Computed values

LaRhPtGa2 (P4/nmm)
functional: r2SCAN
electric field gradient Vzz at Pt: -5.35 ×10²¹ V/m²
asymmetry parameter η of the Pt EFG tensor: 0.00

K3Cd2OsO6 (C2/m)
functional: r2SCAN
electric field gradient Vzz at Os: 4.25 ×10²¹ V/m²
asymmetry parameter η of the Os EFG tensor: 0.26
absolute value of eQV_zz/h at the osmium nucleus: 88.3 MHz
highest ν_NQR(Os): 44.7 MHz

Au2Ag3Mg2 (C2/m)
functional: r2SCAN
electric field gradient Vzz at Au: 5.74 ×10²¹ V/m²
asymmetry parameter η of the Au EFG tensor: 0.61

Y4Ru2Pt (R-3m)
functional: r2SCAN
electric field gradient Vzz at Pt: 0.99 ×10²¹ V/m²
asymmetry parameter η of the Pt EFG tensor: 0.00